First-principles data

At the DFT-PBEsol level, a (100)-oriented surface of orthorhombic LaZn$_{4}$ in Cmcm (6.2 Å thin film) shows a work function of 3.85 eV.
According to SCAN+rVV10, a (11-20) thin film of AlCaCu$_{2}$ (about 10 Å thick, with tin in place of the outermost aluminum) has a work function of 4.11 eV.
According to MS-PBEl, the (110) surface of LiMoOsAl in F-43m (4.3 Å film) has a work function of 3.68 eV.
At the HSEsol level, a (110) thin film of AgAuMgY (about 7 Å thick, with indium in place of the outermost silver) shows a work function of 3.88 eV.
At the DFT (LDA) level, a (100)-oriented surface of tetragonal Hf$_{2}$Ir in I4/mmm (4.9 Å thin film) shows a work function of 3.63 eV.
At the DFT-HSE06 level, a (110)-oriented surface of tetragonal MnRu$_{4}$V$_{5}$ in P4/mmm (8.3 Å thin film) shows a work function of 4.81 eV.
According to DFT-HSE06, the (100) surface of WTaAs3 in C2/m (11.0 Å film) has a work function of 4.94 eV.
According to DFT-r2SCAN, a (001)-oriented surface of tetragonal Ir$_{2}$Rh in I4$_{1}$/amd (11.4 Å thin film) has a work function of 5.36 eV.
At the r²SCAN+SOC level, a neutral Te vacancy (V$_{Te}$) (next to 2 Ti and 1 Zr) in a sheet of Te$_{6}$TiZr$_{2}$ (supercell of 27 atoms) shows a work function of 4.77 eV.
At the DFT-r2SCAN level, a (001)-oriented surface of orthorhombic iron monoaluminide in Imma (16.3 Å thin film) shows a work function of 4.40 eV.
According to DFT-HSE06, the (110) surface of TiTa2C2 in C2/c (13.3 Å film) has a work function of 3.70 eV.
According to DFT-r2SCAN, a (010)-oriented surface of orthorhombic MoO$_{8}$VW$_{2}$ in Cmm2 (10.2 Å thin film) has a work function of 5.46 eV.
At the DFT-r2SCAN level, a (110) thin film of Ca$_{3}$Ga$_{4}$Si$_{2}$ (approximately 8 Å thick, indexed in the ordered unit cell, with Y on the outermost Ca sites) shows a work function of 4.22 eV.
At the DFT (LDA) level, a (10-10)-oriented surface of hexagonal Ga$_{3}$NiSi$_{2}$Y$_{3}$ in P-62m (11.8 Å thin film) shows a work function of 3.31 eV.
According to r²SCAN+SOC, the (11-20) surface of Y3AsS2 in P-3m1 (3.9 Å film) has a work function of 2.73 eV.
According to DFT-PBEsol, a (010) thin film of CrV (~10 Å slab cut parallel to {110} of the cubic parent structure, with W occupying the outermost Cr sites) has a work function of 5.16 eV.